DFT results

Formula	Case	Theory	Remark	Result
AlHCl* dissociation to AlCl* + H* at the (0001) surface of ruthenium	-	r²SCAN+rVV10//rev-vdW-DF2	this method puts whole depositions too far uphill	reaction energy with each species adsorbed separately -0.05 eV
Cu(111) (clean surface)	reaction Ru(tmm)(CO)3 → Ru(tmm)(CO)2* + CO* (Ru(tmm)(CO)3 = tricarbonyl(trimethylenemethane)ruthenium) at a full inhibitor layer of hexafluoroacetylacetone (enol) (bound by Hhfac → C5HO2F6* + ½ H2; 2.7 per nm²), 1.48 nm² surface unit cell	r²SCAN+rVV10	not checked against measurements; a product has no bond to the surface, and might desorb; the inhibitors move aside, over an unknown barrier	reaction energy to the adsorbed products, relative to the separated reactants 0.84 eV
amorphous MoO3 with 4.1 OH/nm² (model of the native oxide on Mo)	reaction O-H* + Hf(NMe2)4 → O-Hf(NMe2)3* + HNMe2 (Hf(NMe2)4 = tetrakis(dimethylamido)hafnium), 1.46 nm² surface unit cell	optB88-vdW//r²SCAN+rVV10	not checked against measurements; a structure isn't fully relaxed; its electronic state is in doubt; one patch of a glass that a learned potential made; the path was followed in a higher electronic state	reaction energy to the adsorbed products, relative to the separated reactants -3.23 eV; energy required to desorb the gaseous product 1.42 eV
the reaction AlH(CH3)Cl* → AlHCl* + CH3* on Al/Rh-terminated RhAl(110)	-	optB88-vdW//rev-vdW-DF2	this method puts whole depositions too far uphill; a bond is so stretched that an adsorbate may be little more than its pieces	reaction energy with each species adsorbed separately 0.33 eV
surface reaction Si3H8(ad) → SiH3SiHSiH3(ad) + H(ad) on the Si termination of C54-TiSi2(111) in the presence of 10.3 preadsorbed Cl atoms per nm²	1.36 nm² surface supercell	rev-vdW-DF2	not checked against measurements; the surface itself rearranges; the layer rearranges into a lower form than its reference; an adsorbed state may be short-lived; it may split as it lands; the layer rearranges into a higher form than its reference, and a lower one may exist; the layer has a lower arrangement that the search missed; may include a further rebuilding of the surface	reaction energy with each species adsorbed separately 0.18 eV
reaction SiCH3* + H* → CH4* + Si* on Si-terminated hexagonal MoSi2(10-11)	-	optB88-vdW//rev-vdW-DF2	not checked against measurements	reaction energy with each species adsorbed separately 0.38 eV
Si(100)-(2×1) surface with every surface dimer terminated by one F per atom	etch step (*Ge)2SiF2 → the surface without it + SiF2(g) (SiF2 leaving; once the site has reacted with 1 F2; Ge in place of two of the site's Si neighbours), surface unit cell of 1.18 nm²	r²SCAN+rVV10	this method missed its lab check on desorption	energy of reaction with the products at infinite separation 2.97 eV; ΔE_des of the gaseous product 0.54 eV
amorphous Al2O3 with 7.2×10¹⁴ OH/cm²	reaction O-[C4H12NSi]* + MoOCl4 → O-MoOCl3* + [C4H12NSi]Cl at a full inhibitor layer of bis(dimethylamino)dimethylsilane (bound by SiMe2(NMe2)2 + H* → SiC4H12N* + C2H7N; 1.8 per nm²), less one molecule per cell,, 1.11 nm² surface unit cell	rev-vdW-DF2//r²SCAN+rVV10	not checked against measurements; one patch of a glass that a learned potential made; other bonds change too; the slab has a lower form	reaction energy to the adsorbed products, relative to the separated reactants -0.84 eV; reaction energy between isolated reactants and isolated products -0.19 eV
Si(001)-(2×1)-H surface	reaction H* + H* → H2(g) (recombinative desorption) at neighbouring atoms of two dimers in one row (Ge-H and Ge-H), surface cell area 2.36 nm²	RPBE//r²SCAN+rVV10	not checked against measurements	E_rxn to fully separated products 1.39 eV; reaction energy to the adsorbed products, before desorption 1.43 eV; energy of desorption of the gaseous product -0.04 eV
the reaction CO* → C* + O* on N/Ti-terminated TiN(100)	-	RPBE//rev-vdW-DF2	not checked against measurements	reaction energy with each species adsorbed separately 0.78 eV
reaction cyclo[C(CH2CH3)CHCH(O)CHCHCH]* → PhEt* + O* on Mo(111)	PhEt: ethylbenzene	optB88-vdW//rev-vdW-DF2	not checked against measurements	reaction energy with each species adsorbed separately -1.12 eV
step in which adsorbed MoBr4 and adsorbed SiCl3 react to give adsorbed MoBr3 and adsorbed SiBrCl3 on Si-terminated Mo3Si(110)	-	optB88-vdW//rev-vdW-DF2	this method puts whole depositions too far uphill; an adsorbed state has a lower form, perhaps behind a barrier	reaction energy with each species adsorbed separately 0.80 eV
the reaction SiClI3* → SiI3* + Cl* on Ni/Si-terminated NiSi(111)	-	RPBE//rev-vdW-DF2	not checked against measurements	reaction energy with each species adsorbed separately -1.46 eV
Zn(C2H5)* → Zn* + C2H5* on W(110)	-	r²SCAN+rVV10//rev-vdW-DF2	this method puts whole depositions too far uphill	reaction energy with each species adsorbed separately -0.85 eV
the reaction CH2N* → HCN* + H* on Si-terminated tetragonal WSi2(112)	-	r²SCAN+rVV10//rev-vdW-DF2	not checked against measurements; the surface itself rearranges	reaction energy with each species adsorbed separately 0.14 eV
hydrogenated amorphous silicon, with 10% H (modelled as H12Si108)	reaction Si-H + H2 → Si-H + H2 of one molecule with one Si-H bond, lowest found in a search over such bonds	r²SCAN on r²SCAN+rVV10 geometries	the same calculation in r2SCAN+rVV10 missed its lab check on reaction energies; a learned potential made the glass; some cells of the glass have a lower form; an exchange, so it measures only a rearrangement of the glass	final-state energy relative to the free reactant molecule and pristine glass (by-product in the gas phase, negative if exoergic) 0.00 eV
surface reaction SiCl2N(C(CH3)(NCH(CH3)2))(CH(CH3)2)(ads) → iPr-amd(ads) + SiCl2(ads) on the Co/Si termination of CoSi(100)	iPr-amd: N,N'-diisopropylacetamidinate	r²SCAN+rVV10//rev-vdW-DF2	not checked against measurements; the slab's lower magnetic state isn't used	reaction energy with each species adsorbed separately -0.25 eV
the reaction Ru(acac)2(CO)* → Ru(acac)2* + CO* on Al-terminated RuAl(100)	acac: acetylacetonate	r²SCAN+rVV10//rev-vdW-DF2	this method puts whole depositions too far uphill	reaction energy with each species adsorbed separately 0.99 eV
amorphous SiO2 with 4.1 OH per nm²	reaction [C4H10O3P]* + Ru(chd)(CO)3 → [C4H10O3P]Ru(chd)(CO)2* + CO (Ru(chd)(CO)3 = tricarbonyl(1,3-cyclohexadiene)ruthenium) at a full inhibitor layer of butylphosphonic acid (bound by BuPO3H2 + OH* → PC4H10O3* + H2O; 3.4 per nm²), less one molecule per cell,, 1.45 nm² cell	optB88-vdW//r²SCAN+rVV10	not checked against measurements; one patch of a glass that a learned potential made; the slab has a lower form	reaction energy to the adsorbed products, relative to the separated reactants 0.15 eV; reaction energy between isolated reactants and isolated products 0.43 eV
reaction Ni(CH2CHCH2)* + H* → Ni* + CH3CHCH2* on Ni-terminated δ-Ni2Si(100) (axes b < a < c)	-	rev-vdW-DF2	this method puts whole depositions too far uphill	reaction energy with each species adsorbed separately -0.20 eV
clean InN(0001)-2×2 with In adatoms	reaction H2(g) → H* + H* (dissociative adsorption; H goes to the In adatom and H to the In rest atom) at an adatom and the nearest rest atom (bare In and bare In), 1.30 nm² cell	HSE06-D3(BJ)//r²SCAN+rVV10	not checked against measurements; the path was followed in a higher electronic state	energy of reaction, from isolated reactants to product -0.76 eV
conversion of surface-bound cyclo[C(CH2CH3)(O)CHCCHCH] to cyclo[C(CH2CH3)(O)CCCHCH] by O adatoms, with OH* as co-product, on Rh(211)	-	rev-vdW-DF2	not checked against measurements	reaction energy with each species adsorbed separately -0.31 eV
(10-14) facet of NiCl2	ligand transfer Cl* + Zn(C2H5)2 → C2H5* + ZnCl(C2H5), which hands C2H5 to a top Ni atom (originally bonded to 5 Cl), surface unit cell of 1.44 nm²	rev-vdW-DF2//r²SCAN+rVV10	not checked against measurements; its electronic state is in doubt	ΔE (separated reactants → separated products) -0.28 eV; reaction energy to the adsorbed products, referenced to the separated reactants, excluding desorption -1.07 eV; ΔE_des of the gaseous product 0.79 eV
reaction Al(EtCp)Cl2* → AlCl2* + (EtCp)* on Al/Ni-terminated NiAl(110)	-	RPBE//rev-vdW-DF2	this method puts whole depositions too far uphill	reaction energy with each species adsorbed separately 0.22 eV
reaction Al(C2H5)* → Al* + C2H5* on Al-terminated θ-CuAl2(001)	-	optB88-vdW//rev-vdW-DF2	this method puts whole depositions too far uphill	reaction energy with each species adsorbed separately -0.26 eV
CH3F* → CH3* + F* step on the Si-terminated RhSi(011) slab (MnP prototype, axes b < a < c)	-	optB88-vdW//rev-vdW-DF2	not checked against measurements	reaction energy with each species adsorbed separately -2.64 eV
reaction RuCl2(CO)3* + Si* → RuCl(CO)3* + SiCl* on Ru/Si-terminated CsCl-type RuSi(110)	-	RPBE//rev-vdW-DF2	this method puts whole depositions too far uphill	reaction energy with each species adsorbed separately -1.24 eV
H loss from Ta(NH)Cl2* to give TaNCl2* and H* on the N-terminated (10-11) facet of epsilon-TaN	-	RPBE//rev-vdW-DF2	this method puts whole depositions too far uphill	reaction energy with each species adsorbed separately -0.67 eV
the reaction CH3CH(CH2)CH3* → CH3CH(CH)CH3* + H* on Al/Co-terminated CoAl(110)	-	r²SCAN+rVV10//rev-vdW-DF2	not checked against measurements; the slab's lower magnetic state isn't used	reaction energy with each species adsorbed separately -0.59 eV
amorphous Si3N4	reaction Si-N + HCl → Si-Cl + H-N of one molecule with one Si-N bond, mean over 3 typical bonds	rev-vdW-DF2 on r²SCAN+rVV10 geometries	the same calculation in r2SCAN+rVV10 missed its lab check on reaction energies; a learned potential made the glass; many such bonds gave no path; at some sites the attacked bond doesn't fully break	energy change on reaction, starting from the free gas and the gas-free glass (negative when favoured) 2.17 eV
a-SiOCN containing 11 at.% H (Si40O40N18C10H14 cell)	reaction Si-C + NH3 → Si-NH2 + H-C of one molecule with one Si-C bond, at a representative 1.88 Å Si–C bond, attacked Si coordinated by 2 O, 1 N and 1 C, leaving C by 2 H and 2 Si at 106°, 106° and 129° to the bond	rev-vdW-DF2 on r²SCAN+rVV10 geometries	the same calculation in r2SCAN+rVV10 missed its lab check on reaction energies; the glass is a bond-switching model	energy change on reaction, starting from the free gas and the gas-free glass (negative when favoured) 1.05 eV
the reaction CH3CCH* → CH3CC* + H* on Ni(111)	-	r²SCAN+rVV10//rev-vdW-DF2	not checked against measurements	reaction energy with each species adsorbed separately 0.25 eV